Computed values

Calculations on AgMnTe3 (C2/c) with r2SCAN+rVV10 yield a J_s of 0.33 T and a P(E_F) of 64 %.

Calculations on KAuNpSe3 (Cmcm) with r2SCAN+rVV10 yield a J_s of 0.22 T.

Calculations on Gd₃N₂S (No. 164) with r2SCAN yield a J_s of 0.79 T and a P(E_F) of -2 %.

Calculations on Tl₂Zn₃TcF₁₂ (No. 166) with r2SCAN yield a J_s of 0.12 T.

With r2SCAN, we obtain for La₂AlSn (No. 11) a J_s of 0.095 T and a P(E_F) of 46 %.

Calculations on Li₂CrTiSe₄ (No. 10) with r2SCAN yield a J_s of 0.31 T and a P(E_F) of 100 %.

Calculations on Ti₂VO₅(OH) (No. 14) with r2SCAN+U yield a J_s of 0.24 T.

Calculations on Pd3PtAg (C2/m) with r2SCAN yield a J_s of 0.18 T and a P(E_F) of -55 %.

With r2SCAN, we obtain for Sc₂Fe₃Co (No. 166) a J_s of 0.91 T and a P(E_F) of -19 %.

With r2SCAN, we obtain for CsMgZnF₆ (No. 74) a J_s of 0.086 T and a P(E_F) of -100 %.

With r2SCAN+U, we obtain for Cs₄NaPu₃Br₁₂ (No. 12) a J_s of 0.25 T and a P(E_F) of 100 %.

Calculations on MnRhSi (No. 62) with r2SCAN yield a J_s of 1.07 T and a P(E_F) of -7 %.